First-principles data

Ba2InSi3 (space group No. 8) by HSEsol → density of states within about 0.2 eV of the Fermi energy 0.265 states/eV per atom
SrNiSi (space group No. 129) by HSE12s → density of states within about 0.2 eV of the Fermi energy 0.591 states/eV per atom
2H-TaSe2 (space group P63/mmc), +1.6% uniaxial strain along [1-100] by r2SCAN+D3(BJ) → density of states within about 0.2 eV of the Fermi energy 0.786 states/eV per atom, energy relative to the unstrained structure 2.554 meV atom⁻¹, axial stress under uniaxial loading (tensile positive) 2.337 GPa
HfTaAg (space group No. 129) by WC → density of states within about 0.2 eV of the Fermi energy 0.835 states/eV per atom